hexagonal WB₂(0001) on a monoclinic LuNbO₄(110) substrate by r²SCAN+rVV10 -> minimum atom–atom distance between film and substrate 2.12 Å, interface dipole Δ 2.43 eV
C2/m Ni3Sn4(20-1) on I41/amd HfSiO4(100) by r²SCAN+rVV10 -> minimum atom–atom distance between film and substrate 1.99 Å, interface dipole Δ -0.0503 eV
α-Al(111) on a trigonal Ge₂Sb₂Te₅(0001) substrate by r²SCAN+rVV10 -> minimum atom–atom distance between film and substrate 2.89 Å, interface dipole Δ -0.226 eV
hexagonal Pd₂Si(0001) on a hexagonal GdInO₃(11-20) substrate by r²SCAN+rVV10 -> minimum atom–atom distance between film and substrate 1.68 Å, interface dipole Δ 0.904 eV
orthorhombic FeAl₃Si₂(110) on a tetragonal K₂MgH₄(001) substrate by r²SCAN+rVV10 -> minimum atom–atom distance between film and substrate 1.73 Å, interface dipole Δ 2.83 eV
P63/mmc Lu(10-11) on P2/c MgWO4(010) by r²SCAN+rVV10 -> minimum atom–atom distance between film and substrate 2.07 Å, interface dipole Δ -0.0267 eV
P4/mmm TiAlN2(110) [rock salt (100)] on F-43m InAs(110), fit 2 by r²SCAN+rVV10 -> minimum atom–atom distance between film and substrate 2.47 Å, interface dipole Δ -2.00 eV
hexagonal WN(10-10) on a rhombohedral InSe(0001) substrate by r²SCAN+rVV10 -> minimum atom–atom distance between film and substrate 3.22 Å, interface dipole Δ -0.00844 eV